DFT results

SrO-terminated tetragonal SrTiO3(001), hydroxylated, bearing 3.3 μ2-OH between Sr pairs and 3.3 lattice OH per nm², etch step *Ti + *OH + HF(g) + NH3(g) → *Ti-F + H2O(g) + NH3(g) (HF turning OH into H2O, with NH3 as the proton's relay, with its F going to Ti), 1.21 nm² supercell by r²SCAN+rVV10 (remark: the saddle covers only a later part of the step; the surface is metastable, as it has a lower form) -> Ti-F separation at the saddle point (bond formed in the reaction) 2.65 Å, N-H separation at the saddle point (bond formed in the reaction) 1.01 Å, O-H separation at the saddle point (bond formed in the reaction) 0.97 Å, F-H separation at the saddle point (bond broken in the reaction) 2.74 Å, N-H separation at the saddle point (bond broken in the reaction) 2.04 Å, O–Sr distance at the saddle point, shorter of two bonds broken by the reaction 2.62 Å